Simulation summary

Formula	Symmetry	Method	Remark	net magnetization [μ_B/atom]
rhombohedral CuMgMo2N3	R-3m	r2SCAN	-	0.00
trigonal PdIn2SiSe6	P-3m1	r2SCAN+rVV10	-	0.00
hexagonal ScTa3N6	P6322	r2SCAN	-	0.00
orthorhombic TiNiH3	Cmcm	r2SCAN	-	0.00
triclinic ZnSc2CrO6	P1	r2SCAN+U	-	0.20
tetragonal MnZrGeN3	P4/nmm	r2SCAN	-	0.00
triclinic In2MoO3	P-1	r2SCAN	the magnetic order is undecided	0.02
monoclinic In2SbSe5	Pm	r2SCAN+rVV10	-	0.00
monoclinic BaLaO2	C2/m	r2SCAN	-	0.03
rhombohedral BaV2F12	R-3m	HSE06	-	0.00
trigonal FeTe2	P-3m1	rev-vdW-DF2	-	0.00
Sn4Si	P-3m1	r2SCAN	-	0.00
cubic Cs2HgS	Fm-3m	r2SCAN+rVV10	-	0.00
tetragonal Pd2ScO4	I41/a	r2SCAN	-	0.00
Na3Os5Pb2	P-3m1	r2SCAN	-	0.00
trigonal ZnAl2GeSe6	P-31m	r2SCAN+rVV10	-	0.00
monoclinic Fe2Co2B	P21/m	r2SCAN	the magnetic order is undecided	1.60
ZrWO5	P21/c	r2SCAN	-	0.00
triclinic Ti10NbW3N14	P1	r2SCAN	-	0.00
monoclinic Bi2NiS4	C2/m	r2SCAN+rVV10	-	0.00
rhombohedral Ca3Ru	R-3m	r2SCAN	the magnetic order is undecided	0.08
orthorhombic CrAgAl2	Pmma	r2SCAN	-	0.00
monoclinic In7Ge3	C2/m	r2SCAN	-	0.00
orthorhombic GaP3N6	P212121	r2SCAN+rVV10	-	0.00
triclinic Li2Cr2B4O9(OH)3	P1	r2SCAN+U	the magnetic order is undecided	0.22
triclinic Cs7(CN)Br6	P1	r2SCAN	-	0.00
HfMoMnCo3Zn2	Pmm2	r2SCAN	-	0.17
hexagonal Co2NbMoS6	P63/mmc	r2SCAN+rVV10	-	0.00
orthorhombic Sr3CrF8	Immm	r2SCAN+U	-	0.00
Sn3SiO5	P-6	r2SCAN+rVV10	-	0.00
orthorhombic BiPtTiO6	P21212	r2SCAN+rVV10	-	0.00
trigonal Hf8N7	P-3m1	r2SCAN	-	0.00